Computed values

crystal  symmetry  case  functional  remark  defect formation energy [eV]
Nb₃V₂C₂N₃  P3m1  neutral carbon vacancy defect (Va(C)) (next to 3 Nb and 3 V), 40-atom cell, from the pure elements  SCAN+rVV10  doubtful: it includes the strain energy of another functional's geometry  1.41
Ga₆AlBAs₈  Pm  neutral arsenic-on-aluminum antisite (AsAl), 64-atom cell, from the pure elements  DFT (PBEsol)  doubtful  2.34
Ag₂IrF₆  P-31m  neutral fluorine vacancy defect (VF), 27-atom cell, from the pure elements  r2SCAN+rVV10  doubtful: it includes the strain energy of another functional's geometry  3.86
Cd₄SSe₂Te  Amm2  neutral tellurium self-interstitial (Teᵢ), 32-atom cell, from the pure elements  DFT (r2SCAN)  -  1.76